## Cd2Hg3Se2TeS2 (No. 6), under 3 GPa pressure
r²SCAN results
volume: 27.3 Å³/atom

## Hf6C2B (No. 162), P-31m ordered phase, 33% dissimilar pairs
GGA-PBEsol results
volume: 16.5 Å³/atom